DFT results

## Mn3NiPd4 in Fmmm
DFT (r2SCAN) results
largest sphere-integrated spin magnetisation: 4.13 μB

## Y₄N₃ in I4/mmm, No. 139
DFT (r2SCAN) results
Im ε_inter at ħω = 3 eV: 5.7
Im ε_inter at ħω = 5 eV: 5.8

## In₂ZnY₂ in C2/m, No. 12
DFT (r2SCAN) results
PDOS(EF) of yttrium 4d orbitals per eV per atom of Y: 0.76
PDOS(EF) of zinc 3d orbitals per eV per atom of Zn: 0.011
PDOS(EF) of indium 5s orbitals per eV per atom of In: 0.017
PDOS(EF) of indium 5p orbitals per eV per atom of In: 0.23

## SmCo2Si2 in I4/mmm
DFT (r2SCAN) results
compression modulus: 150 GPa